Calculated properties

We ran DFT-PBEsol on MgAlCH (P4/mmm) (uniaxial strain ε = -1.5% along [110]) and found that its calculated band gap is 0.00 eV.
When CdZn2SeTe2 (Cm) is calculated with vdW-DF2, the calculated band gap is 0.59 eV.
When SrCa₂F₆ (I4/mmm) is calculated with PBE0, the calculated band gap is 9.70 eV.
When MgSO4 (Cmcm) (-2.25% uniaxial strain along [010]) is calculated with DFT-PBEsol, the calculated band gap is 5.69 eV.
We ran HSE06@PBE on SrCaO2 (P-6m2) and found that its calculated band gap is 4.93 eV.
When GeFe2O4 (I-42m) is calculated with DFT-PBEsol (remark: not the ground state), the calculated band gap is 0.00 eV. Measurements on GeFe2O4 (spinel, Fd-3m) find an optical gap of 2.3 eV (single crystal, approximate, optical absorption edge).
We ran DFT-PBE on Ni₂NH (P4̄m2) (at 4 gigapascals) and found that its calculated band gap is 0.00 eV.
When FeCoGa₂ (P4/mmm) (uniaxial strain ε = -3.6% along [110]) is calculated with DFT (LDA), the calculated band gap is 0.00 eV.
We ran PBE0@PBE on LaTa3O9 (C2/m) (-1% uniaxial strain along [010]) and found that its calculated band gap is 4.87 eV. Experiment gives unstrained LaTa3O9 (perovskite) a band gap of 3.87 eV.
When Ge₃SiO₈ (P2) is calculated with PBE0@PBE, the calculated band gap is 5.27 eV.
When MgRuP₂ (R3m) (at 2 gigapascals) is calculated with DFT-PBE, the calculated band gap is 0.00 eV.
We ran DFT (LDA) on Ga₄Al₂P₃As₃ (P3m1) and found that its calculated band gap is 0.74 eV.
When KSnS2 (R-3m) (+2% uniaxial strain along [0001]) is calculated with DFT-PBE, the calculated band gap is 0.00 eV.
We ran PBE+D3(BJ) on VSnS₄ (C2/m) (uniaxial strain ε = +2.4% along [001]) and found that its calculated band gap is 0.00 eV.
When MgAg2 (Immm) (-1.5% uniaxial strain along [001]) is calculated with DFT-r2SCAN, the calculated band gap is 0.00 eV.
When BaMg₂P₂ (P3̄m1) ((0001)-plane biaxial strain: +1.5%) is calculated with optB88-vdW, the calculated band gap is 1.24 eV.
We ran DFT-r2SCAN on MnRuCo2Pt2Ni2 (P4/mmm) and found that its calculated band gap is 0.00 eV.
We ran revTPSS on VFe₂ (P3̄m1) and found that its calculated band gap is 0.00 eV.
When GaAlS₃ (Cm) is calculated with DFT-PBEsol, the calculated band gap is 1.28 eV.
We ran BLYP on WMoNi₅Ir (Amm2) (constrained to the WMoRu₅Ir lattice) and found that its calculated band gap is 0.00 eV.
We ran SCAN on In₅GaAs₆ (Cm) and found that its calculated band gap is 0.00 eV.
We ran GW (G0W0@PBE) on zinc blende SiGe (F4̄3m) ((001)-plane biaxial strain: +0.75%) and found that its calculated band gap is 0.87 eV. When Si0.5Ge0.5 (alloy, amorphous) is measured, the optical gap is 1.45 eV (film, hydrogenated a-Si,Ge:H, about 50 at.% Ge, glow discharge, Tauc plot).
When NaNdO₂ (I4₁/amd) is calculated with HSEsol (remark: not the ground state), the calculated band gap is 3.71 eV.
When TeMoO₆ (P2₁/m) (constrained to the WMoO₆ lattice) is calculated with rVV10, the calculated band gap is 0.00 eV.
We ran DFT-HSE06 on cubic Cs₃AlF₆ and found that its calculated band gap is 8.72 eV.
We ran DFT-PBEsol on WSO₆ (I4/mmm) (at 7.5 gigapascals) (remark: doubtful) and found that its calculated band gap is 1.22 eV.
We ran DFT-r2SCAN on MgCd₃ZnTe₅ (Cm) ((001)-plane biaxial strain: +2%) and found that its calculated band gap is 1.43 eV.
We ran DFT-PBEsol on Ga₂S₂Te (I4₁md) ((001)-plane biaxial strain: +1.6%) and found that its calculated band gap is 2.03 eV.
We ran HSE06@PBE on LiZnP (F4̄3m) ((001)-plane biaxial strain: +2%) and found that its calculated band gap is 1.82 eV. In experiments on unstrained LiZnP (F-43m), the band gap is 2.04 eV (direct).
We ran WC on Cs2SnI6 (Fm-3m) (+2% uniaxial strain along [111], other dimensions held) and found that its calculated band gap is 0.00 eV.
When HfSnSSe3 (P3m1) (-3% biaxial strain in the (0001) plane) is calculated with GW (G0W0@PBE), the calculated band gap is 0.59 eV.
We ran DFT-PBE on SrCd2As2 (P-3m1) (on the lattice of CaCd2As2) and found that its calculated band gap is 0.32 eV.